Calculated properties

Within HSE06 on r²SCAN+rVV10 geometries, a 5-layer stack of BN in Ab Bc Cb Ba Ab stacking (stacking order: bottom → top, anions: uppercase) (remark: not checked against measurements) is found to have an E_VBM(K) − E_vac (top side) of -6.391 eV, a share of the VBM partial charge density in layer 1 from the bottom of 100 %, a share of the VBM partial charge density in layer 2 from the bottom of 0.00 %, a share of the VBM partial charge density in layer 3 from the bottom of 0.00 %, a share of the VBM partial charge density in layer 4 from the bottom of 0.00 % and a share of the VBM partial charge density in layer 5 from the bottom of 0.00 %.
the 2D heterojunction of monolayer WS2 and polar α-In2Se3-structured monolayer Ga2S3 (2×2/√3×√3 stacking, 30° rotation, mismatch taken up by the polar layer, its dipole and fourfold-coordinated side facing WS2) was studied in optB86b-vdW (remark: not checked against measurements), where its E_VBM − E_vac (top side) equals -5.680 eV and its conduction-band minimum (CBM) measured from the upper-surface vacuum level equals -4.025 eV.
Within HSE06 on r²SCAN+rVV10 geometries, an antiparallel bilayer of GaSe in AbbA CbbC stacking (sites lettered from the bottom, anions in capitals) (remark: not checked against measurements) is found to have a VBM relative to the vacuum level above (at 0.14 of the way from Γ to K) of -5.972 eV, a share of the VBM partial charge density in layer 1 from the bottom of 50 %, a share of the VBM partial charge density in layer 2 from the bottom of 50 %, a CBM energy at the Γ point referenced to the top-surface vacuum level of -3.520 eV, a fraction of the CBM state localized on layer 1 from the bottom of 50 % and a fraction of the CBM state localized on layer 2 from the bottom of 50 %.
Within optB86b-vdW, a 4-layer stack of WS2 in AbA CaC AcA CaC stacking (sites lettered from the bottom, anions in capitals) (remark: not checked against measurements) is found to have an E_VBM − E_vac (top side) of -5.354 eV and a conduction-band minimum (CBM) measured from the upper-surface vacuum level of -4.216 eV.
1L-In2S3 (α-In2Se3 type) (+2% in-plane biaxial strain, relaxed starting from a polar phase, metal coordination number 4 in the lower sublayer and 6 in the upper) was studied in HSE06 on r²SCAN+rVV10 geometries (remark: not checked against measurements), where its VBM with respect to the top-side vacuum level (at 0.35 of the way from Γ to M) equals -7.814 eV and its CBM energy at the Γ point referenced to the top-surface vacuum level equals -5.841 eV.
monolayer NbOCl2 (NbOI2 type) (relaxed from an initially polar configuration at a biaxial strain of +1%) was studied in HSE06 on r²SCAN+rVV10 geometries (remark: not checked against measurements), where its valence band maximum relative to the vacuum above (at X) equals -6.726 eV and its E_CBM at Y w.r.t. the vacuum above the top surface equals -4.805 eV.
Within rev-vdW-DF2, a parallel bilayer of GaS on H-MoTe2 in AbA CaaC stacking (sites labeled bottom to top, uppercase for anions and lowercase for cations, strained to the same lattice parameter) (remark: not checked against measurements) is found to have an E_VBM − E_vac (top side) of -5.096 eV and a conduction-band minimum (CBM) measured from the upper-surface vacuum level of -4.051 eV.
Within r²SCAN, monolayer GeS (SnS type) (uniaxial strain ε = +4% (armchair), other in-plane axis fixed, optimized from a polar initial guess) (remark: not checked against measurements) is found to have an E_VBM − E_vac (top side) of -5.424 eV and a conduction-band minimum (CBM) measured from the upper-surface vacuum level of -3.292 eV.
1L-Ga2Se3 (α-In2Se3 type) (-1% in-plane biaxial strain, relaxed starting from a polar phase, metal coordination number 4 in the lower sublayer and 6 in the upper) was studied in HSE06 on r²SCAN+rVV10 geometries (remark: not checked against measurements), where its VBM with respect to the top-side vacuum level (at 0.28 of the way from Γ to M) equals -6.541 eV and its E_CBM at M w.r.t. the vacuum above the top surface equals -4.652 eV.
Within rev-vdW-DF2, bilayer H-MoTe2 with 3R-type AbA BcB stacking (in-plane lattice strained +2% along both axes, site letters run upward, cations lowercase and anions uppercase) (remark: not checked against measurements) is found to have an E_VBM − E_vac (top side) of -4.947 eV and a conduction-band minimum (CBM) measured from the upper-surface vacuum level of -4.260 eV.
monolayer MoS2 on a polar monolayer of α-In2Se3-type Al2Se3 (2×2 on √3×√3 cells, rotated by 30°, the polar layer strained to fit, the polar layer's dipole towards MoS2, which lies on its fourfold side) was studied in rev-vdW-DF2 with spin-orbit coupling (remark: not checked against measurements), where its valence band maximum relative to the vacuum above (at Γ in the supercell's folded zone) equals -4.585 eV, its share of the VBM partial charge density in layer 1 from the bottom equals 100 %, its share of the VBM partial charge density in layer 2 from the bottom equals 0.00 %, its conduction band minimum relative to the vacuum above (at K in the supercell's folded zone) equals -4.414 eV, its fraction of the CBM state localized on layer 1 from the bottom equals 0.00 % and its fraction of the CBM state localized on layer 2 from the bottom equals 100 %.
Within HSE06 on r²SCAN+rVV10 geometries, a 4-layer MoS2 slab with the stacking sequence AbA BcB AbA BcB (stacking order: bottom → top, anions: uppercase) (remark: not checked against measurements) is found to have a VBM at Γ relative to the vacuum level above of -5.796 eV, a share of the VBM partial charge density in layer 1 from the bottom of 10 %, a share of the VBM partial charge density in layer 2 from the bottom of 43 %, a share of the VBM partial charge density in layer 3 from the bottom of 37 %, a share of the VBM partial charge density in layer 4 from the bottom of 10 % and an E_CBM at K w.r.t. the vacuum above the top surface of -4.264 eV.
monolayer H-MoTe2 on a polar monolayer of α-In2Se3 (2×2 on √3×√3 cells, rotated by 30°, the polar layer strained to fit, the polar layer's dipole towards H-MoTe2, which lies on its fourfold side) was studied in rev-vdW-DF2 (remark: not checked against measurements), where its E_VBM − E_vac (top side) equals -5.091 eV and its conduction-band minimum (CBM) measured from the upper-surface vacuum level equals -4.349 eV.
Within rev-vdW-DF2, MoSSe on MoSe2 (bilayer, AbA CbC, S-Mo-Se bottom to top) (sites labeled bottom to top, uppercase for anions and lowercase for cations, strained to the same lattice parameter) (remark: not checked against measurements) is found to have an E_VBM − E_vac (top side) of -4.839 eV and a conduction-band minimum (CBM) measured from the upper-surface vacuum level of -4.006 eV.
Within HSE06 on r²SCAN+rVV10 geometries, a bilayer of α-In2Se3 (fourfold side down) on α-In2Se3 (fourfold side up) in AcBbA CbBaC stacking (stacking order: bottom → top, anions: uppercase) (remark: not checked against measurements) is found to have a VBM with respect to the top-side vacuum level (at 0.30 of the way from Γ to M) of -6.953 eV, a share of the VBM partial charge density in layer 1 from the bottom of 50 %, a share of the VBM partial charge density in layer 2 from the bottom of 50 %, a CBM energy at the Γ point referenced to the top-surface vacuum level of -5.681 eV, a fraction of the CBM state localized on layer 1 from the bottom of 50 % and a fraction of the CBM state localized on layer 2 from the bottom of 50 %.
a 5-layer stack of GaS in AbbA CaaC AbbA CaaC AbbA stacking (stacking order: bottom → top, anions: uppercase) was studied in r²SCAN+rVV10 (remark: not checked against measurements), where its VBM at Γ relative to the vacuum level above equals -5.924 eV, its share of the VBM partial charge density in layer 1 from the bottom equals 8 %, its share of the VBM partial charge density in layer 2 from the bottom equals 25 %, its share of the VBM partial charge density in layer 3 from the bottom equals 34 %, its share of the VBM partial charge density in layer 4 from the bottom equals 25 % and its share of the VBM partial charge density in layer 5 from the bottom equals 8 %.